Within transition-state theory on rev-vdW-DF2//r2SCAN+rVV10 (no better than guessing on published processes), the initial uptake of bis(ethylcyclopentadienyl)ruthenium after the inhibitor methoxytrimethylsilane (100 Pa; a layer with a one-molecule gap in each cell wherever it stays) on clean Ru(0001) vs. methylated amorphous SiO$_2$ as a proxy for SiOCH, with Si-CH$_3$ and OH densities of 2.8 and 1.4 nm⁻² (precursor at 10 Pa) (remark: this method missed its lab check on sticking probabilities; first steps on ideal surfaces, not a film's selectivity; one patch of a glass that a learned potential made; the slab may have a lower form; this approach missed its lab check on selectivity; uptake on Ru(0001) is rough; uptake on SiOCH may be too high) is found to have a log10 of the uptake rate on Ru(0001) over that on SiOCH (250 °C) of 13.6 and a log10 of the uptake rate on Ru(0001) over that on SiOCH (350 °C) of 10.7.